Calculations on n-type carriers in N2SSe2Y4 (C2/m) with HSE06 + SOC yield a thermopower S with 1e+18 carriers/cm³ at room temperature of -584 μV K⁻¹, a thermopower S with 1e+19 carriers/cm³ at room temperature of -386 μV K⁻¹, a thermopower S with 1e+20 carriers/cm³ at room temperature of -191 μV K⁻¹ and a thermopower S with 1e+21 carriers/cm³ at room temperature of -29 μV K⁻¹.
With HSE06 + SOC, we obtain for n-type carriers in Al2O6Se (Pnnm) a thermopower S with 1e+18 carriers/cm³ at room temperature of -443 μV K⁻¹, a thermopower S with 1e+19 carriers/cm³ at room temperature of -250 μV K⁻¹, a thermopower S with 1e+20 carriers/cm³ at room temperature of -90 μV K⁻¹ and a thermopower S with 1e+21 carriers/cm³ at room temperature of -73 μV K⁻¹.
Calculations on p-type transport in AsBi2Mg6N (Fm-3m) with HSE06 + SOC yield a thermopower S with 1e+18 carriers/cm³ at room temperature of 384 μV K⁻¹, a thermopower S with 1e+19 carriers/cm³ at room temperature of 197 μV K⁻¹, a thermopower S with 1e+20 carriers/cm³ at room temperature of 68 μV K⁻¹ and a thermopower S with 1e+21 carriers/cm³ at room temperature of 52 μV K⁻¹.
Calculations on n-type carriers in CsO2Sm (P63/mmc) with r2SCAN + SOC yield a thermopower S with 1e+18 carriers/cm³ at room temperature of -516 μV K⁻¹, a thermopower S with 1e+19 carriers/cm³ at room temperature of -320 μV K⁻¹, a thermopower S with 1e+20 carriers/cm³ at room temperature of -141 μV K⁻¹ and a thermopower S with 1e+21 carriers/cm³ at room temperature of -35 μV K⁻¹.